Calculated properties

La3OS2 in P-3m1
functional: r2SCAN meta-GGA
first-neighbor distance r(La–O): 2.66 angstrom
first-neighbor distance r(La–S): 2.91 angstrom